{"formula": "IrPdTi6", "sg": "Pm-3", "case": "Ag_{Ir} center, 1 of 4 replaced", "xc": "PBEsol", "DOS within ~0.4 eV of E_F [states/eV per atom]": 1.324}
{"formula": "C2GaTi4", "sg": "Cmcm", "case": "Ga_{Ti}^× center (14-fold site), pure-element reservoirs, 42-atom supercell", "xc": "r2SCAN-L", "remark": "doubtful: it includes the strain energy of another functional's geometry", "formation energy E_f [eV]": 1.82}
{"formula": "(100)-oriented Br2K2ORb2 surface", "sg": "I4/mmm", "case": "10.3 Å thick film", "xc": "HSE06", "E_surf [J/m²]": 0.19}
{"formula": "Al4Ir2Mn", "case": "(0001) slab, ~13 Å thick, indexed on the ordered crystal's axes, outermost Al replaced by Sn", "xc": "r2SCAN+SOC", "DOS within ~0.2 eV of E_F [states/eV per atom]": 0.458, "largest local magnetic moment (spin contribution) [μ_B]": 3.498, "largest single-atom μ_orb (magnitude) [μ_B]": 0.020}
{"formula": "C6Mn2N6Ru", "sg": "P-31m", "case": "V_{N}^× center, supercell of 30 atoms", "xc": "r2SCAN", "remark": "doubtful", "net spin magnetisation per cell [μ_B]": 3, "largest local magnetic moment (spin contribution) [μ_B]": 4.399}
{"formula": "LiNaNiO2", "sg": "P3m1", "xc": "TASK", "magnetic moment [Bohr magnetons per atom]": 0.40}
{"formula": "FePRe", "sg": "Pnma", "xc": "PBEsol", "atomic volume [Å³/atom]": 11.5}
{"formula": "Al5Ru", "sg": "I4/mcm", "xc": "PBEsol", "E_form [eV atom⁻¹]": -0.31}
{"formula": "BrCl", "sg": "Cmcm", "xc": "rev-vdW-DF2", "atomic volume [Å³/atom]": 28.3}
{"formula": "F6LiScTl2", "sg": "Fm-3m", "case": "Tl_{i}^× center, pure-element reservoirs, 40-atom supercell", "xc": "PBEsol", "formation energy E_f [eV]": 4.49}
{"formula": "(010)-oriented Ge2Si2Ti5W surface", "sg": "Cmmm", "case": "4.4 Å thick film", "xc": "r2SCAN+SOC", "remark": "doubtful: it includes the strain energy of another functional's geometry", "E_surf [J/m²]": 1.26}
{"formula": "Mo2Se6Ta", "sg": "Cm", "case": "nanosheet, 2-layer", "xc": "optB88-vdW", "DOS within ~0.2 eV of E_F [states/eV per atom]": 0.431}
{"formula": "(110)-oriented ordered HgS0.5Se0.5 surface", "sg": "I-42d", "case": "6.4 Å thick film", "xc": "LDA", "E_vac − E_CBM [eV]": 4.77}
{"formula": "Ru3ScTi2", "sg": "P4/mmm", "xc": "PBEsol", "DOS within ~0.4 eV of E_F [states/eV per atom]": 0.433}
{"formula": "Cs4O4Rh", "sg": "I4/m", "case": "F_{O} center, 1 of 16 replaced", "xc": "PBEsol", "remark": "not the ground state", "substitution energy [eV]": -2.17}
{"formula": "AgCl6KOs", "sg": "P312", "case": "Se_{Cl} center, 1 of 18 replaced", "xc": "r2SCAN", "net spin magnetisation per cell [μ_B]": 5, "largest local magnetic moment (spin contribution) [μ_B]": 1.264}
{"formula": "AgInO8SSe", "sg": "Cm", "xc": "HSE03", "theoretical E_g [eV]": 3.01}
{"formula": "Ba3Ge16Ir4", "sg": "Fmmm", "case": "V_{Ge}^× center (site 1 of 4), pure-element reservoirs, 46-atom supercell", "xc": "HSE06", "remark": "doubtful: it includes the strain energy of another functional's geometry", "formation energy E_f [eV]": 0.55}
{"formula": "Ba2InTe4", "sg": "P21/m", "xc": "r2SCAN+SOC", "E_form [eV atom⁻¹]": -1.35}
{"formula": "ZrTeSe", "sg": "Cm", "xc": "vdW-DF3-opt2", "DOS within ~0.4 eV of E_F [states/eV per atom]": 0.344, "ΔE_mix vs. C2/m ZrTe2 and C2/m ZrSe2 [meV atom⁻¹]": 29.28}
{"formula": "Hf3PdRu2", "case": "(101) slab, ~12 Å thick ({310} of the parent cubic lattice), outermost Ru replaced by Fe", "xc": "HSE06", "remark": "doubtful", "work function Φ [eV]": 3.86}
{"formula": "BiIn3Se6", "sg": "P21/m", "xc": "LDA", "electron effective mass m* [m_e]": 0.28}
{"formula": "Pb2Pd9Sn", "sg": "P-3m1", "xc": "AM05", "theoretical E_g [eV]": 0.00}
{"formula": "CdCsCuSSe", "sg": "C2/m", "xc": "PBEsol", "E_form [eV atom⁻¹]": -0.69}